Computed values

GGA-PBE predicts that VMoN2 (P-3m1, no. 164) has a near-Fermi-level density of states (DOS, window half-width ≈ 0.2 eV) of 0.490 states/eV per atom and a ⟨vF⟩ of 4.782 10⁵ m/s.
PBE+U gives La3NdCr4O12 (Pm) a cell volume per atom of 12.2 A^3/atom.
GGA-PBEsol gives rocksalt VC (Fm-3m, no. 225) (at p = 3 GPa) a lattice parameter a of 4.117 angstrom, a ρ of 5.994 g/cc and a mean nearest-neighbour (NN) spacing of 2.058 angstrom. Measurements on VC (NaCl type, Fm-3m) at ambient pressure find a density of 5.8 g/cm³ (X-ray density). Measurements on VC (rock salt, Fm-3m) at ambient pressure find a = 4.136 Å.
GGA-PBEsol gives a two-dimensional structure of WSeTe (remark: doubtful) an ionization potential (IP) of 4.67 eV.
PET-OMat-S (machine-learned potential) predicts that Sc2Ni2N3I3 (P-6m2, no. 187) has a cell volume per atom of 19.1 A^3/atom.
SevenNet-0+D3(BJ) (machine-learned potential) gives H12CuPbN2O6 (P-1, no. 2) a bulk elastic modulus of 37 GPa.
PET-OMat-S (machine-learned potential) gives RuCoTiSi6 (I4mm, no. 107) a cell volume per atom of 14.8 A^3/atom.
PBE+D3 gives Hg4SeTe3 (P-43m, no. 215) (-1.2% uniaxial strain parallel to [111]) a cell volume per atom of 33.7 A^3/atom.
SevenNet-l3i5 (machine-learned potential) gives Cs2Nb2I3Br3 (Amm2, no. 38) (under biaxial strain of +1% in the (001) plane, other dimensions fixed) (remark: without LO-TO splitting) a top zone-centre optical mode of 267 1/cm.
PBE+D3(BJ) predicts that BSb (F-43m) has a calculated direct band gap of 2.698 eV.
RPBE+U gives CuAlO2 (P4mm) a calculated E_gap of 0.00 eV.
vdW-DF-cx gives TiMn3O6 (R3) (remark: doubtful) a CBM effective mass of 2.24 m₀.
GGA-PBEsol gives SnSiO4 (F-43m) a bulk elastic modulus of 110 GPa.
GGA-PBEsol predicts that PbSiS4 (I-4, no. 82) (at the lattice parameters of GeSiS4) has a min. optical phonon freq. at Γ (imag. as negative) of 84.28 1/cm.
vdW-DF2 gives alpha-ZrNI a calculated E_gap of 1.32 eV.
GGA-PBE gives Sn2HgSeTe2 (P-3m1, no. 164) (-1% biaxial strain parallel to (0001)) a cell volume per atom of 29.6 A^3/atom.